crystal; space group; system; method; remark; result
SiHCl3 adsorbed on Si-terminated HfSi(210) (axes b < c < a); -; -; r2SCAN+rVV10//rev-vdW-DF2; "the same calculation in rev-vdW-DF2 missed its lab check; some starts fell apart, so it may be short-lived"; "adsorption energy ΔE_ads (exothermic negative) -1.72 eV; E_form (ref. HCl(g), SiH₄(g), H₂(g)) -4.25 eV"
H2S adsorbed on bare RuAl(110); -; coverage 1.00 per nm², reacted: split into S (on Al and Ru) and 2 × H (on Ru), 2 S-H bonds opened; r2SCAN+rVV10; "this method missed its lab check; other products may be lower"; E_ads for reactive adsorption from the gas phase (negative if exothermic) -3.79 eV
α-cristobalite SiO₂ (101) with silanol number αOH = 4.9 nm⁻² (single silanols); -; "C atom (in C8H21HfN2O2; bonded to 2 H, N and C; one of 2 alike) of the adsorbed product of the step O-Hf(NEtMe)3* + glycol → O-Hf(NEtMe)2(OCH2CH2OH)* + HNEtMe (earlier: Hf(NEtMe)4 binds at O-H and loses NEtMe as HNEtMe), 0.61 nm⁻² coverage"; r2SCAN+rVV10; the product may have lower forms; "C-H bond distance 1.10 Å; C-N bond distance 1.46 Å; interatomic distance between bonded C atoms 1.52 Å; z − z(top heavy atom of the adsorbate-free surface) 2.1 Å"
perovskite superlattice with SrTiO₃ and SrHfO₃ layered parallel to the (111) plane; -; alternating 3 and 1 cation layers, stress-free, space group P1̄; r2SCAN+rVV10; not checked against measurements; "fraction of O character at the top of the valence band 0.97; Ti contribution to the conduction band minimum 0.87; Hf contribution to the conduction band minimum 0.05"
4H-silicon carbide; -; Si_C-V_C, 4H polytype, charge 0, on the C site with 4 Si at 1.89 Å and the C site with 4 Si at 1.88 to 1.90 Å, atom: C with 4 Si at 1.90 to 1.97 Å, 2.9 Å from the defect; HSE06 ΔSCF on r2SCAN geometries; such values missed their lab check; "carbon 1s core-electron binding energy minus its value at the same site in the defect-free lattice 0.30 eV; C 1s binding energy minus its site-averaged value in the defect-free lattice 0.33 eV"
SiO₂/Si(110); -; "Si atom (bonded to 2 O at 1.64 to 1.67 Å and 2 Si at 2.33 to 2.38 Å; 2.4 Å from the defect's centre; 0.8 Å into the Si from the interface) at a Si vacancy (charge -1; spin moment 1 μB; 1.0 Å into the Si from the interface) in a stack"; PBEsol ΔSCF on HSE06 geometries; "atoms' shifts narrowly missed their lab check; one small model of the interface; the mean of any spin-split line; the frozen core made Si's shifts 12% too large in test molecules"; Si 2p binding energy shift with respect to the same atom without the defect 0.67 eV
hydroxylated α-Al2O3(0001), with 15.3 bridging OH per nm²; -; reaction O-H* + Ir(acac)3 → O-Ir(acac)2* + Hacac (first ligand exchange), 1.37 nm² cell; r2SCAN+rVV10; not checked against measurements; desorption energy of the volatile product 1.63 eV
anatase titanium dioxide; -; N_O, charge 0, spin 1/2, about C2v symmetry, nucleus: O with 3 Ti at 1.93 to 1.99 Å, 2.75 Å from the atom with the most spin, mean of 4 alike; HSE06; this charge is never the stable one; "¹⁷O A-tensor eigenvalue of smallest magnitude -4.32 MHz; ¹⁷O HFC principal value Aii (second largest in magnitude) -4.51 MHz; ¹⁷O HFC principal value Aii (greatest in magnitude) -21.7 MHz; core correction A1c to the ¹⁷O Fermi-contact hyperfine coupling 4.78 MHz"
wurtzite AlN with Y on 25% of the cation sites, with the dopants filling whole columns along c; -; stress-free, Al36Y12N48 cell, uniform polarization reversal through the layered hexagonal structure; LDA; "the same calculation in r2SCAN+rVV10 missed its lab check; real films switch at far lower fields"; "intrinsic coercive field from max. dE/dP along the path, forward switching 28.3 MV/cm; intrinsic coercive field from max. dE/dP along the path, backward switching 28.3 MV/cm"
zinc-blende indium antimonide; -; Moᵢ, growth conditions chosen to minimise the dopant's formation energy, Mo chemical potential 0 eV referenced to the element; r2SCAN+rVV10 with HSE06 band edges; "an unsure finite-size correction; a lower state may be missing; not checked against measurements"; "defect formation energy ΔHD,q (q = +2, EF = EV) 2.92 eV; defect formation energy ΔHD,q (q = +1, EF = EV) 3.00 eV; defect formation energy at mid-gap 3.18 eV"
bare TiN(100) slab; -; "reaction MoO2Cl2 → MoO2Cl* + Cl* at a full inhibitor layer of benzotriazole (bound by benzotriazole → C6H4N3* + ½ H2; 5.0 per nm²), cell footprint 1.78 nm²"; r2SCAN+rVV10; "not checked against measurements; its electronic state is in doubt"; "apparent barrier (transition state vs. separated reactants) 2.24 eV; Ea from the adsorbed state 2.72 eV; shift of the transition-state energy by the inhibitor, inhibited less uninhibited surface, each at its best site 6.19 eV"
HMe-amd adsorbed on Al-terminated θ-CuAl2(001); -; HMe-amd: N,N'-dimethylacetamidine; rev-vdW-DF2; -; "ΔE_ZPE upon adsorption 0.06 eV; sum of net atomic Bader charges over the adsorbate -1.67 e; Δφ on adsorption at 1.46 nm² per adsorbate -0.74 eV; upper end of the adsorbate's harmonic vibrational spectrum 3282 cm^-1"
gas-phase dissociation GeCl3(SMe) → GeCl2(SMe) + Cl; -; -; PBE0-D3(BJ)//ωB97X-D3(BJ); not checked against measurements; ΔE_diss(0 K) 3.72 eV
trigonal diniobium nitride; P3̄1m; Ni_N, energetically preferred site among the inequivalent ones; PBEsol on r2SCAN geometries; not checked against measurements; solution energy of Ni relative to bulk Ni and N₂ 5.60 eV
clean Co(0001); -; ordered monolayer of the phosphonic acid C4H11O3P (R-PO(OH)2 → RPO3H* + ½ H2, R = butyl), coverage 3.81 molecules nm⁻², 1 per surface cell; rev-vdW-DF2; -; "number of gauche dihedrals in the tail chains 0 per cell; mean count of surface attachment bonds 3 per molecule; average O(molecule)–Co(surface) bond distance 2.13 Å"
hydroxylated rutile SnO2(110), with 4.7 terminal OH and 4.7 bridging OH per nm², after adsorbing 4.7 HF per nm²; -; simulation cell with a 1.29 nm² cross-section parallel to the surface; r2SCAN+rVV10; sensitive to the slab's thickness; number of broken back bonds per cell 0.0
the gas-phase dissociative ionization e⁻ + 4-MeOC6H4NH2 → C7H8NO⁺ (SMILES COc1ccc([NH])cc1) + H + 2 e⁻; -; parent molecule: 4-methoxyaniline; B2GP-PLYP-D3(BJ)//ωB97X-D3(BJ); this method's mean absolute error is over its lab check's limit; thermochemical threshold at 0 K 10.68 eV
reaction Ir(CO)(NH₃)⁺(g) → Ir(NH₃)⁺(g) + CO(g); -; -; ωB97M-V//ωB97X-D3(BJ); "not checked against measurements; unsure, as CCSD(T) disagrees"; fragmentation energy at 0 K 2.63 eV
the gas-phase reaction NbH(OEt)4 → Nb(OEt)3 + EtOH; -; -; PBE0-D3(BJ); -; "modulus of the imaginary harmonic frequency of the transition structure 1222 cm^-1; r‡(Nb···H), breaking 1.862 Å; r‡(Nb···O), breaking 2.141 Å; internuclear distance of the partially formed O-H bond in the activated complex 1.225 Å"
Si₃N₄ on the polar planes of Al₀.₂₅Ga₀.₇₅N; -; "N atom (bonded to 2 Si at 1.72 Å and 1 Ga at 1.89 Å; 4.9 Å from the defect's centre; 1.1 Å into the amorphous Si3N4 from the interface at the metal face (0001) of Al0.25Ga0.75N) at interstitial H (charge -1; 4.9 Å into the amorphous Si3N4 from the interface at the metal face (0001) of Al0.25Ga0.75N) in a stack"; r2SCAN ΔSCF on HSE06 geometries; "atoms' shifts narrowly missed their lab check; one small model of the interface; includes this model's interface dipole"; EB(N 1s) − ⟨EB⟩(N 1s inside defect-free Al₀.₂₅Ga₀.₇₅N) -0.76 eV
amorphous InGaO_x (In/Ga = 2/1); -; "O atom (bonded to 2 In and 1 Ga; 1.87 Å from the defect) at interstitial H (charge +1; as a hydroxyl; nearest metals In at 2.5 Å, In at 2.6 Å, Ga at 2.6 Å, In at 2.6 Å and In at 2.7 Å)"; HSE06 on r2SCAN geometries; "such values missed their lab check; a learned potential made the glass"; ¹⁷O NMR quadrupolar coupling parameter C_Q -3.95 MHz
InGaZnO₄ (amorphous, 6.9 surface OH per nm²); -; Si atom (bonded to 4 O, and to O of the surface) of intact adsorbed Si(OEt)4, 0.86 nm⁻² coverage; r2SCAN ΔSCF on r2SCAN+rVV10 geometries; "its lab check passed, but had no case like this; one small patch, and a learned potential made the glass; the surface is metastable, as it has a lower form; partly dissociated, with a bond stretched by over 18%; a bond of the surface opens"; Si 2p3/2 core-electron binding energy (CEBE) from the adsorbate-free substrate's vacuum level on a scale anchored to one measured line 106.86 eV
amorphous AlF3; -; reaction Al* + F* + SiI4(g) → AlI* + SiFI3(g) at a top Al atom (originally bonded to 5 F), 1.39 nm² cell; HSE06-D3(BJ)//r2SCAN+rVV10; "not checked against measurements; one site of one small amorphous model"; energy of reaction for ligand uptake -0.05 eV
amorphous In-Ga-Zn-O (In:Ga:Zn = 1:3:2); -; "O atom (neighbours Ga at 1.87 Å (which has 4 O), Ga at 1.92 Å (3 O), In at 2.09 Å (5 O); 2.3 Å from the defect) at an O vacancy (charge 0; the missing O was bonded to 1 In, 1 Ga and 1 Zn; nearest metals Ga at 1.4 Å, Zn at 1.6 Å, In at 2.4 Å, Ga at 3.1 Å and In at 3.4 Å)"; HSE06 ΔSCF on r2SCAN geometries; "not checked against measurements; a learned potential made the glass"; ΔEB(O 1s) with respect to the pristine-film O average -0.13 eV